Relaxed structures from a DFT study of N on O's site near the interface of amorphous HfO2 on amorphous InGaZn4O7

They can include metastable forms and reference structures, such as a clean host or a free molecule. Learned potentials proposed many of the starting structures, and made any amorphous part.

A periodic cell (Ga22Hf80In22NO313Zn88, charge +3, net moment 2 μB), relaxed in HSE06:
526
Lattice="11 11 0 -11 11 0 0 0 26.5684" pbc="T T T"
O -6.634 8.554 0.133
O 4.303 8.565 0.137
O -0.037 6.957 0.362
O -0.045 18.027 0.528
O 2.993 6.362 0.607
O 2.92 17.423 0.711
In 1.544 2.403 0.822
O -1.281 20.434 0.848
O -4.262 8.897 0.949
O 6.749 8.911 0.881
O -1.306 9.283 0.909
Zn -3.808 7.027 1.003
In 1.438 13.241 0.983
Zn 0.193 21.7 1.036
Zn -3.623 18.043 1.078
O -4.871 5.448 1.331
O -4.783 16.483 1.312
O 1.321 4.369 1.422
Zn 2.907 8.209 1.449
Zn 0.149 10.495 1.378
Zn -5.088 12.727 1.432
Zn 5.798 12.658 1.396
Zn -8.137 8.312 1.485
In 7.989 10.441 1.529
O -5.834 10.919 1.509
O 1.302 15.271 1.51
O -9.138 9.902 1.606
In -3.003 10.419 1.559
O 4.995 10.847 1.588
Zn -0.945 7.537 1.921
O -0.096 1.513 1.963
Zn 4.474 5.95 1.956
Zn 4.392 16.945 2.009
Zn -7.649 10.998 2.201
O -0.146 12.386 2.212
Zn -0.805 18.841 2.158
O 1.648 9.413 2.314
O -3.183 12.322 2.314
O 7.829 12.331 2.31
Zn 5.577 9.055 2.489
Zn 3.299 10.871 2.543
O -8.33 12.806 2.475
O -2.111 4.023 2.637
Zn -5.488 9.109 2.559
O 5.372 14.113 2.579
O -5.551 14.18 2.591
Ga -1.669 2.261 2.694
Zn -4.111 4.249 2.698
O 2.577 12.655 2.658
Zn -4.028 15.31 2.706
O -2.596 7.082 2.765
O -2.066 14.979 2.784
O -2.538 18.145 2.765
O -6.769 7.728 2.905
O 4.26 7.742 2.924
Ga -1.707 13.202 2.896
Zn 1.559 5.172 3.118
Zn 1.47 16.031 3.248
O 0.286 6.67 3.356
O 3.523 5.371 3.599
O -3.939 9.865 3.594
O 7.056 9.867 3.564
O 3.453 16.321 3.645
Zn 1.012 1.82 3.681
In -7.216 14.158 3.722
O 0.134 17.403 3.686
Ga 0.829 8.411 3.77
In 3.744 14.1 3.792
O -0.774 9.288 3.928
Zn 0.939 12.729 3.945
O -0.718 20.079 3.909
In -1.91 5.581 4.032
O -6.938 10.501 4.053
Zn -2.684 8.536 4.19
In -1.912 16.608 4.155
Zn 8.24 8.554 4.344
O 3.996 10.511 4.338
O -0.964 1.813 4.425
O 1.754 3.522 4.361
Zn -5.138 11.142 4.506
Zn 5.851 11.149 4.453
O 1.736 14.433 4.521
O -3.855 4.874 4.61
Ga 3.713 6.97 4.641
O -3.894 15.863 4.633
Ga 3.584 17.971 4.621
O 2.184 19.302 4.598
Zn 10.189 10.869 4.665
O -1.074 12.764 4.658
Ga 0.41 18.861 4.79
O 2.252 8.282 4.921
Ga -8.26 9.981 5.144
Zn -0.889 10.833 5.067
O -9.675 11.282 5.084
O -5.948 13.038 5.054
O 5.102 13.03 5.056
O 1.253 11.185 5.389
Ga 2.756 9.985 5.515
Zn -4.611 14.344 5.498
Zn 6.434 14.341 5.529
O -0.871 4.91 5.706
O -6.014 7.397 5.737
O -2.648 18.137 5.66
O -2.775 7.301 5.757
O 5.073 7.405 5.814
Zn 1.166 4.616 5.875
O -0.912 15.87 5.926
Zn -1.355 2.964 6.002
Zn -4.565 6.131 5.999
Zn 1.059 15.57 5.984
O 9.002 10.452 6.117
Zn -4.427 17.133 6.114
O 2.568 5.925 6.233
Zn -1.401 13.988 6.193
O 2.352 17.03 6.248
O -2.201 10.448 6.38
O 6.109 10.833 6.437
O -4.969 10.878 6.525
Ga 1.242 1.288 6.649
O 7.874 13.415 6.637
O 0.121 18.886 6.606
N 0.014 7.858 6.767
Zn -6.303 12.328 6.809
Zn 4.773 12.302 6.811
O 5.345 15.53 6.832
O 0.498 2.936 6.887
Zn -5.842 8.993 6.855
Zn 5.514 8.989 6.883
O -7.776 9.524 6.906
Ga 7.784 11.544 6.935
O -3.221 13.47 6.874
O -5.566 15.472 6.889
Ga 1.26 12.157 6.987
Zn -2.836 8.799 7.109
O 0.429 13.765 7.078
O 3.291 9.423 7.224
Ga -3.351 11.617 7.191
In -1.553 6.248 7.256
Zn -0.809 20.528 7.347
Zn 2.63 7.534 7.394
In -1.501 17.517 7.35
Zn 3.782 5.102 7.546
O 3.011 12.144 7.548
O -8.11 12.16 7.47
Zn 3.694 16.281 7.46
Zn 1.976 18.617 7.58
O 0.719 8.122 7.758
O -10.697 11.164 7.765
O -3.424 5.543 7.918
O -3.363 16.583 8.002
O -4.513 8.522 8.22
O 0.836 10.855 8.28
O 6.421 8.378 8.469
Ga -8.352 10.455 8.519
O -5.694 13.067 8.513
O 5.378 13.151 8.466
In -4.348 14.708 8.452
In 6.538 14.821 8.491
Zn 0.644 3.771 8.728
O -0.404 5.36 8.714
O -1.969 7.955 8.674
O 7.881 11.332 8.743
O -1.574 19.367 8.74
Ga 2.814 10.53 8.777
Zn 0.622 14.736 8.828
O -0.335 16.437 8.759
O 3.479 17.833 8.783
O 2.593 4.156 8.906
O 3.702 6.861 8.875
O 2.599 15.121 8.938
O -2.961 11.278 8.962
O 1.58 20.005 8.998
Zn -7.707 13.382 9.192
Zn 3.506 13.42 9.262
Ga 0.292 0.855 9.482
In -4.116 6.667 9.528
O 4.603 10.54 9.477
Zn 6.058 11.778 9.62
In -4.288 17.534 9.613
Zn 4.561 8.526 9.729
O -6.83 10.232 9.682
O -0.368 2.499 9.821
Zn -6.774 8.268 9.844
In -0.553 8.842 9.844
In 7.739 9.402 9.824
O -8.919 11.802 9.899
Ga 0.539 11.776 9.872
O -0.308 13.357 9.922
In -3.8 9.605 9.981
Zn -5.604 11.867 9.98
O -5.628 15.917 10.013
O 5.459 16.057 10.05
O 2.334 11.955 10.168
In -0.102 19.887 10.275
Ga -0.708 5.922 10.411
O 2.707 9.26 10.444
O 10.154 10.829 10.405
Zn 8.501 12.477 10.383
O 7.441 14.178 10.397
In 3.342 16.47 10.446
In 3.363 5.548 10.462
Zn -2.8 12.481 10.521
O -3.605 14.229 10.452
Ga -0.735 16.884 10.464
O 0.422 7.306 10.777
O -4.995 8.071 10.803
O -2.547 6.151 10.871
O 6.053 7.986 10.937
O -0.096 10.487 10.948
O -2.566 17.126 10.88
O -6.857 13.141 10.997
O 7.148 11.063 11.127
O 4.294 13.26 11.078
O 0.48 18.091 11.082
O -4.291 11.252 11.21
O -2.289 9.024 11.33
Zn -5.395 14.471 11.379
Zn 5.7 14.502 11.425
In 3.738 10.996 11.477
O -2.043 19.842 11.489
Zn -2.526 4.314 11.623
In -7.762 10.962 11.623
O 3.659 18.29 11.627
O -0.519 4.57 11.655
Zn -2.573 15.342 11.715
O -0.544 15.527 11.725
Zn -0.171 2.639 11.799
Zn 2.027 8.093 11.883
Zn -0.266 13.623 11.873
O 2.349 4.569 12.008
O -9.479 9.864 12.015
O 2.416 15.638 12.148
Zn 1.94 18.997 12.147
O 3.745 6.866 12.185
Zn 9.403 10.621 12.236
Zn -1.551 10.572 12.262
O -1.918 12.531 12.338
O 9.17 12.638 12.325
Zn -2.76 7.464 12.445
Zn 2.802 13.611 12.379
Zn -8.185 13.68 12.425
Ga -5.93 8.007 12.65
O 4.973 9.783 12.603
Zn -2.662 18.376 12.557
Ga 5.208 7.938 12.659
O -6.278 9.818 12.654
O 1.086 1.869 12.998
Zn 0.66 5.359 13.007
Zn 6.581 10.823 12.965
O 1.023 12.79 13.007
Zn -4.643 10.883 13.097
Zn 0.569 16.441 13.102
O -5.804 15.041 13.179
O -4.491 7.074 13.345
O 5.146 15.041 13.25
O -7.219 12.042 13.424
O 3.808 11.983 13.372
O -2.82 4.12 13.522
Zn 3.55 5.204 13.536
O 6.617 7.006 13.466
O 1.279 7.117 13.471
O -2.76 15.099 13.613
O 2.335 9.485 13.729
Zn 1.012 10.887 13.732
O -1.592 6.709 13.816
Zn -10.017 10.914 13.761
O 6.595 12.637 13.828
Zn 3.428 15.925 13.825
O 1.44 18.112 13.757
Zn -4.504 5.154 13.93
O -0.796 9.963 13.93
O -4.378 12.683 13.923
Ga 8.316 13.296 13.866
O -1.401 17.631 13.898
O -0.804 20.976 13.882
Ga -2.635 13.278 13.96
Zn -4.461 16.084 14.055
Zn -0.304 8.062 14.215
O -3.786 9.612 14.312
O 7.261 9.581 14.322
Zn -0.249 19.125 14.346
O 2.99 3.295 14.408
Zn 4.135 10.275 14.476
O 2.894 14.092 14.458
O -0.067 4.279 14.56
O -6.507 8.132 14.624
Zn -6.971 10.333 14.624
O 4.61 8.242 14.662
Hf 4.835 13.236 14.688
Hf -6.161 13.326 14.692
O -0.026 15.234 14.662
O -8.816 9.75 14.915
Hf 1.187 2.767 15.014
Hf 2.547 7.848 15.032
Hf 1.074 13.569 15.04
Hf -1.759 5.257 15.23
O 9.326 12.54 15.202
O 3.045 5.913 15.317
O -1.47 12.61 15.25
Hf 8.8 10.343 15.424
Hf -1.669 16.258 15.392
Hf 2.565 18.701 15.422
Hf -4.466 7.869 15.502
Hf 6.59 7.879 15.53
Hf -2.193 10.264 15.477
O 1.244 11.613 15.549
O 3.036 16.729 15.526
O -3.766 5.914 15.571
O -9.976 11.928 15.623
O -3.678 16.931 15.679
O 0.688 8.1 15.968
O -6.245 11.735 15.993
O 4.777 11.653 15.966
O -5.874 14.888 15.989
O -2.504 8.347 16.141
O 5.023 14.753 16.079
O 0.649 18.851 16.134
O -2.85 3.777 16.181
O -2.812 14.768 16.229
O -2.468 19.364 16.156
O -3.42 11.507 16.508
O 7.556 11.461 16.583
O -0.649 20.986 16.602
O 1.864 3.451 16.817
O 2.965 8.971 16.774
O 1.754 14.236 16.836
O -5.147 9.139 16.944
O -0.749 10.001 16.85
Hf -9.632 10.325 16.895
Hf 3.392 4.835 17.033
O -1.182 6.016 16.964
O -5.603 6.611 16.992
O 5.303 6.556 16.971
O 5.913 9.095 17.034
Hf 1.334 10.264 17.069
O -8.08 8.781 17.164
Hf 8.725 13.11 17.2
Hf 3.317 15.593 17.197
O -1.19 17.025 17.191
Hf -4.43 4.729 17.337
Hf -2.268 13.107 17.253
Hf -4.423 15.744 17.376
Hf -0.78 7.925 17.481
Hf -0.83 19.037 17.504
Hf -5.169 11.085 17.623
Hf 5.83 11.074 17.65
O -0.776 3.509 18.011
Hf 4.407 7.978 18.069
O -9.035 11.777 18.084
O -0.806 14.535 18.094
Hf -6.525 7.925 18.171
O 1.868 11.732 18.215
O -0.895 1.031 18.299
O 2.926 6.359 18.304
O -3.802 13.878 18.312
O 7.223 13.867 18.306
O 2.975 17.25 18.342
O -0.869 12.06 18.352
O -6.188 15.304 18.445
Hf 0.886 2.346 18.515
O 4.87 15.296 18.513
O 0.645 9.09 18.649
Hf 0.837 13.367 18.589
O 0.416 20.399 18.619
O -3.315 5.828 18.676
O -3.389 16.869 18.758
O -2.125 8.603 18.934
O -6.266 9.895 18.933
O 4.559 9.936 18.877
O -2.214 19.675 18.934
O 7.41 11.249 19.048
O -3.566 11.275 18.969
O 0.113 6.57 19.126
Hf -1.47 5.08 19.153
O -5.926 12.502 19.185
O 5.069 12.52 19.209
O 2.296 14.846 19.199
Hf -1.513 16.137 19.219
O 2.227 3.828 19.277
O 0.283 17.896 19.328
Hf -1.75 10.605 19.554
Hf 9.302 10.627 19.575
O -5.391 7.414 19.827
O 5.535 7.498 19.758
Hf -6.869 14.251 20.034
Hf 1.722 5.657 20.097
Hf 4.176 14.27 20.107
Hf 1.806 16.716 20.102
Hf 7.598 7.701 20.243
Hf -3.35 7.665 20.265
Hf -3.883 12.991 20.282
Hf 7.158 12.985 20.3
O -2.391 3.591 20.379
O -2.446 14.658 20.374
Hf 1.047 19.803 20.39
O 0.564 1.976 20.495
Hf 1.121 8.898 20.537
O -8.635 10.35 20.547
Hf -6.678 10.976 20.528
Hf 4.331 11.008 20.534
O 2.373 10.42 20.632
O 0.568 13.091 20.574
O 2.623 7.539 20.74
O -0.128 15.711 20.73
O 2.707 18.586 20.669
O -0.132 4.635 20.756
O -2.115 12.13 20.814
O -2.108 6.346 20.94
O 8.909 12.102 20.876
O -2.08 17.432 20.923
O -0.214 10.393 21.003
O -0.185 21.333 21.038
O -7.698 12.688 21.13
O -5.167 14.398 21.101
O 5.872 14.415 21.129
O 3.528 4.982 21.184
O -2.72 9.503 21.24
O 3.316 12.715 21.199
O 3.565 16.038 21.172
O 8.269 9.513 21.29
O -4.889 11.512 21.42
O 6.105 11.526 21.446
Hf -1.036 2.71 21.568
Hf 4.651 7.328 21.631
Hf -1.123 13.74 21.59
Hf -6.341 7.362 21.663
O 4.678 9.422 21.813
Hf -9.441 11.747 21.829
O -6.332 9.426 21.874
Hf 1.533 11.835 21.858
O -0.088 7.911 21.987
O -0.098 18.98 22.044
O 6.649 7.948 22.129
O -4.33 7.954 22.143
O 1.352 5.835 22.293
O 1.365 16.923 22.301
Hf -0.863 5.841 22.469
Hf -0.823 16.915 22.451
O 5.712 5.846 22.626
O -5.313 5.856 22.676
Hf -4.457 10.02 22.698
Hf 6.523 10.006 22.687
O -3.148 13.528 22.68
O 7.789 13.496 22.722
Hf -1.152 9.799 22.808
Hf 9.817 9.85 22.829
O 1.631 3.123 22.895
O 1.475 9.65 22.91
O -9.363 9.692 22.941
O -0.215 12.227 22.93
O -0.199 1.084 22.956
O 1.781 14.286 23.007
Hf -4.508 15.029 22.964
Hf 6.498 15.032 23.009
Hf 2.87 4.541 23.087
Hf 2.994 15.747 23.144
O -0.774 3.889 23.21
O -0.717 14.944 23.202
O 3.569 7.323 23.345
Hf 1.526 7.618 23.386
O -2.772 16.448 23.418
O 3.507 18.134 23.361
Hf 1.492 18.703 23.42
O -2.799 5.425 23.456
O -2.74 10.84 23.522
O 8.204 10.823 23.598
O -6.425 14.431 23.615
O -2.185 8.186 23.708
O -8.587 11.94 23.744
O 4.57 14.46 23.68
O 2.223 11.961 23.816
O -2.211 19.231 23.769
Hf -3.959 7.043 24.069
Hf -3.924 18.046 24.066
O -5.277 11.577 24.24
O 5.647 11.577 24.245
O -0.075 6.668 24.359
Hf 0.469 13.593 24.441
O -0.068 17.709 24.405
Hf 0.454 2.403 24.497
O 5.971 8.844 24.499
O -4.958 8.871 24.486
O -0.318 9.671 24.713
Hf -3.216 12.446 24.664
Hf 7.677 12.463 24.654
O -0.214 20.597 24.683
O 2.459 5.642 24.766
Hf -6.93 12.825 24.85
Zn -1.936 4.076 24.902
Hf -9.155 10.392 24.925
Hf 3.953 12.831 24.854
Zn -1.946 15.171 24.903
O 2.44 16.546 24.947
Hf 1.746 10.349 24.969
O -3.842 14.507 24.97
O 7.109 14.518 25.015
O -1.525 2.022 25.128
O 5.583 6.073 25.249
O 2.075 8.354 25.236
O -1.427 13.02 25.151
O 2.155 19.383 25.23
O -5.442 6.094 25.282
Hf 3.901 7.117 25.413
O 2.347 2.898 25.535
Hf -1.165 8.022 25.541
Hf 3.833 18.09 25.505
Hf -1.143 19.023 25.602
O -0.078 4.048 25.703
O 3.604 10.927 25.691
O 2.188 13.736 25.689
O -0.148 15.155 25.724
O -7.354 10.975 25.757
O -2.843 6.982 25.878
O -2.811 17.937 25.874
O -10.176 11.81 26.013
Hf -5.466 10.122 26.079
Hf 5.476 10.131 26.051
Hf 1.135 5.485 26.331
O -3.707 11.3 26.303
Zn -5.108 15.345 26.266
Zn 5.806 15.327 26.269
O 7.124 11.403 26.378
O 4.944 13.55 26.397
O -5.934 13.559 26.397
O 0.969 11.418 26.473
Hf 1.087 16.492 26.499
